Calculations on CsH$_{2}$PO$_{3}$S [Cm] with MACE-MPA-0 (machine-learned potential) yield a G$_{VRH}$ of 8.96 GPa, an aggregate Young's modulus Y (VRH) of 22.94 GPa, a Poisson's ratio (Hill) of 0.280, a v$_{L}$ (polycrystal) of 3.201 km/s, a polycrystalline transverse sound velocity of 1.770 km/s and an elastic Debye temperature θ$_{D}$ of 224.7 K. With GGA-PBEsol, we obtain for MgCdSTe [P3m1] (-0.5% [0001] uniaxial strain) a strain energy E$_{s}$ of 0.129 meV atom⁻¹ and a uniaxial stress (tension positive) of -0.269 GPa.